First-principles data

Ag2WBr6 [R-3] (+1.5% biaxial strain in the (0001) plane, other dimensions held) was studied in r2SCAN+rVV10, where its strain-induced change in total energy equals 1.880 meV atom⁻¹ and its direction-averaged in-plane stress σip (positive for tension) equals 0.831 GPa.

Ag5Sn2 [P4/mmm] was studied in DFT (PBEsol), where its crystal density equals 9.317 g/cm³, its average nearest-neighbor distance equals 2.843 Å, its lattice parameter a equals 4.225 Å, its c equals 7.756 Å and its average first-shell bond length around the Ag site equals 2.932 Å.